{"compound": "gas-phase reaction Ti(OH)(OMe)3 → Ti(OMe)3 + OH", "method": "a collision-limit estimate on ωB97M-V//PBE0-D3(BJ)", "remark": "not checked against measurements", "upper limit of log10 k∞ (k∞ in s⁻¹) at 200 °C": -28.7, "upper limit of log10 k∞ (k∞ in s⁻¹) at 300 °C": -20.5, "upper limit of log10 k∞ (k∞ in s⁻¹) at 400 °C": -14.8}
{"compound": "beta-Ga2O3", "space_group": "C2/m", "system": "lithium atom occupying a gallium lattice site, charge +1, spin 3/2, on the Ga site with 4 O at a mean 1.84 Å, about Cs symmetry, nucleus: Ga with 4 O at 1.82 to 1.89 Å, 3.54 Å from the atom with the most spin, mean of 2 alike", "method": "HSE06 hybrid DFT", "remark": "the ground state is unsure; the isotropic part lacks core polarization", "⁶⁹Ga principal hyperfine coupling constant (smallest in magnitude) [MHz]": -25.1, "⁶⁹Ga A-tensor eigenvalue of intermediate magnitude [MHz]": -26.1, "gallium-69 hyperfine parameter along the principal axis of strongest coupling [MHz]": -26.6}
{"compound": "Ta–O bond cleavage in TaO(OH)2-OTaO(OH)2 (Ta2O5 cluster model) by acetic acid in aqueous solution", "system": "plus 3 explicit H2O, etchant conc. 1 M, route beginning with attachment of the incoming group to the metal", "method": "ωB97M-V/SMD//B3LYP-D4", "remark": "this method missed its lab check; includes the metal's uptake of water; the metal may hold too few waters; forms with a further bridge, which can be much lower, were left out", "electronic energy of the third intermediate, bond-intact adduct with a new group other than water on the metal, measured from the separated reactants [kJ mol⁻¹]": -129.1, "E_elec rel. to isolated reactants (TS4, Ta-O breaking) [kJ mol⁻¹]": -120.0, "electronic energy of the post-reactive complex measured from the reactants at infinite separation [kJ mol⁻¹]": -136.6}
{"compound": "nitrogen dangling bond with two Al neighbours and one Ga neighbour plus an added F atom, near the interface of Si3N4 grown on the polar faces of Al0.25Ga0.75N", "system": "d = 1.0 Å into Al0.25Ga0.75N, interface 2: N-polar Al0.25Ga0.75N(000-1)/Si3N4", "method": "HSE06 hybrid DFT", "remark": "one site in one model; the site was built around H, so may be tight; a lower structure may be missing; the passivant doesn't stay bonded at the defect; the defect moves or rebonds away from this site; its depth differs with its charge; not checked against measurements", "energy to release F into an interstitial site 6.0 Å into Al0.25Ga0.75N, Fermi level mid-gap in Al0.25Ga0.75N [eV]": 1.61, "binding energy (positive if bound) relative to interstitial F 6.0 Å into the Al0.25Ga0.75N, Fermi level at the CBM of Al0.25Ga0.75N [eV]": 1.43}
{"compound": "reaction Rh(EtCp)(cod)* → Rh(EtCp)* + cod* on Rh(211) precovered with 1.1 (EtCp) per nm²", "system": "1.78 nm² cell, cod: 1,5-cyclooctadiene", "method": "harmonic transition-state theory on r2SCAN+rVV10//rev-vdW-DF2", "remark": "the same calculation in rev-vdW-DF2 missed its lab check on clean surfaces' barriers; DFT didn't follow the whole path; the slab's lower magnetic state isn't used; may be too fast, as any rise to the separated fragments isn't counted", "base-10 logarithm of the reaction probability per incident gas molecule at 300 °C, if not blocked by the layer": 0.0}
{"compound": "Ir(EtCp)(chd) adsorbed on Ir(100)", "system": "chd: 1,3-cyclohexadiene", "method": "rev-vdW-DF2", "remark": "this method missed its lab check on binding energies; an adsorbed state has a lower form, perhaps behind a barrier", "adsorption free energy in the harmonic approximation at 200 °C and 10 Pa [eV]": -0.26, "adsorption free energy in the harmonic approximation at 300 °C and 10 Pa [eV]": 0.02, "adsorption free energy in the harmonic approximation at 400 °C and 10 Pa [eV]": 0.30}
{"compound": "clean In2O3(111) (bixbyite, space group Ia-3)", "system": "surface In atom (bonded to 5 O, and to N of the adsorbate; 1.2 Å below the adsorbate-free surface's top heavy atom) beside intact adsorbed pyridine, adsorbed at a surface density of 0.56 × 10¹⁴ per cm²", "method": "PBEsol ΔSCF on r2SCAN+rVV10 geometries", "remark": "its calibration, in a metal, may not carry over", "EB(In 3d5/2) (adsorbate-free surface E_vac = 0, calibrated to one experimental line) [eV]": 449.50}
{"compound": "cubic diamond (C)", "system": "substitutional fluorine impurity, in the q = +1 charge state", "method": "r2SCAN + T-matrix", "remark": "not checked against measurements", "lowest frequency of resonant phonon scattering, identified from phase shifts, sharp or broad [THz]": 9.0}